Calculations on the gas-phase reaction GaH2(NHtBu) → GaH2(NH2) + Me2C=CH2 with r²SCAN-D4//PBE0-D3(BJ) (remark: not checked against measurements) yield an activation enthalpy at 298 K (one step) of 288.6 kJ/mol.
Calculations on gaseous Co(NMe2)2 (name: bis(dimethylamido)cobalt) with ωB97M-V//ωB97X-D3(BJ) (remark: not checked against measurements) yield an adiabatic electron affinity of 1.16 eV.
With PBEsol on HSE06 geometries, we obtain for an aluminum vacancy (V_Al) in AlN (charge -2, spin 1/2, about Cs symmetry, nucleus: N with 3 Al at 1.79 to 1.80 Å, 3.48 Å from the atom with the most spin, mean of 2 alike) an isotropic ¹⁴N hyperfine coupling a of 3.46 MHz, an axial ¹⁴N hyperfine coupling b (A∥ = a + 2b) of 4.37 MHz, a quadrupole coupling eQVzz/h of ¹⁴N of -0.36 MHz and a net spin on the atom (in its Voronoi cell) of 0.097 electrons.
With ωB97X-D3(BJ), we obtain for gaseous SiMe2(NiPr2)⁺ (singlet, cation of: (diisopropylamido)dimethylsilicon) a Si-C distance (center to ligand) of 1.832 Å, a Si-N distance of 1.649 Å, a C-Si-C angle of 117 degrees, a smallest C-Si-N angle of 119 degrees and a largest C-Si-N angle of 124 degrees.